O at the Σ5 (310)[001] symmetric tilt grain boundary in bcc Mo, at interstitial sites, 6.37 atoms nm⁻² of solute; r2SCAN + Landauer transport (remark: this method missed its lab check on pure metals' clean boundaries); solute-induced increase in specific grain boundary resistance 0.338 fΩ m²; areal resistance 1.00 fΩ m²; mean electron reflection probability 55.2 %; Landauer G/A 0.5500 ×10¹⁵ S/m²